First-principles data

SevenNet-0 (machine-learned potential) predicts that Ba2TaNO3 (space group #63) has an E_f of -2.52 eV/atom.

MACE-MPA-0 (machine-learned potential) gives NbIr2 (space group I4/mmm) an E_f of -0.20 eV/atom.